Simulation summary

Q: What does DFT-r2SCAN give for hexagonal vanadium monoxide [P63/mmc]?
A: The calculated E_gap is 1.67 eV.

Q: What does DFT-HSE06 give for GaPO3 [P21]?
A: The calculated E_gap is 1.99 eV.

Q: What does DFT-r2SCAN give for hexagonal TaNbS4 [P-6m2] (wavelength: 633, thickness: 10)?
A: The C* value in CIELAB colour space is 11, the solar absorptivity of a planar surface is 68 %, the visible light transmission (VLT) at 10 nm film thickness is 69 %, the hyperbolic bandwidth is 0.00 eV and the 633 nm reflectivity contrast between light polarizations is 4 points.

Q: What does DFT-r2SCAN give for YCH [C2/m]?
A: The logarithmic average phonon frequency ω_log in r2SCAN is 31.2 meV, the intrinsic London penetration depth calculated with r²SCAN is 69 nm, the r2SCAN superconducting coherence length in the clean limit is 310 nm, the relative spread of the superconducting gap Δ_k across the Fermi surface in r2SCAN is 60 % and the λ⟨ω²⟩ (r2SCAN) is 1661 meV².

Q: What does a switching path (energies and Berry phases in r2SCAN+rVV10) give for orthorhombic NbOBrF [Imm2]?
A: The intrinsic coercive electric field E_c is 1.0 MV/cm.

Task: estimate the DFT-r2SCAN result for trigonal Ni2BeSi2 [P-3m1].
Answer: r2SCAN square-wire resistivity ρ (w = 8 nm, T = 300 K) 21.9 μΩ-cm

Task: estimate the DFT-r2SCAN result for trigonal Pb4ZnTe5 [P3m1].
Answer: crystallographic density D_x 7.37 g/cm³, energy above the convex hull of competing phases 38 meV/atom and cohesive energy (E_coh) 2.89 eV per atom

Task: estimate the DFT-r2SCAN result for Ca2La3Ge3 [P63/mcm].
Answer: crystallographic density D_x 5.05 g/cm³ and total density of states (TDOS) at E_F 0.15 per eV per atom

Q: What does r2SCAN+rVV10 give for cubic MoSBr [F-43m]?
A: The cell volume per atom is 20.6 Å³ per atom.

Task: estimate the DFT-PBE result for tetragonal Pt2InAl [I4/mcm].
Answer: ΔE_f -0.59 eV per atom

Task: estimate the DFT-r2SCAN result for CaBeZnAs2 [P3m1] (temperature: 300, grain: 50).
Answer: lattice thermal conductivity along the most conductive direction at 300 K (BTE, r2SCAN) 5.64 W m-1 K-1, average LTC at 300 K excluding isotope scattering, from r2SCAN Boltzmann transport calculations 4.82 W m-1 K-1, four-phonon scattering rate of heat-carrying phonons normalized to their total rate at 300 K (Boltzmann equation, r2SCAN functional) 7 %, mean free path above which phonons carry half of the heat at 300 K (Boltzmann transport, r²SCAN) 35.3 nm and r2SCAN lattice thermal conductivity for 50 nm grains normalized to the bulk value at 300 K 56 %

Q: What does DFT-r2SCAN give for hexagonal lanthanum phosphate?
A: The net magnetic moment μ is 0.00 μ_B/atom.

Task: estimate the r2SCAN, of the electrons alone, at long wavelengths result for monoclinic cesium lithium molybdate [Cm].
Answer: n_max − n_min 0.009 and refractive index (RI) 1.610

Q: What does r2SCAN, of the electrons alone, at long wavelengths give for Ac2O3 [P-3m1]?
A: The n_max − n_min is 0.015 and the refractive index (RI) is 2.051.

Task: estimate the DFT-r2SCAN result for cubic ZrHg3 [Pm-3m].
Answer: crystallographic density D_x 13.43 g/cm³, energy above the convex hull of competing phases 7 meV/atom, cohesive energy (E_coh) 1.89 eV per atom and total density of states (TDOS) at E_F 0.81 per eV per atom

Q: What does r2SCAN+rVV10 give for orthorhombic Ca2PdH5 [Cmmm]?
A: The net magnetic moment μ is 0.00 μ_B/atom.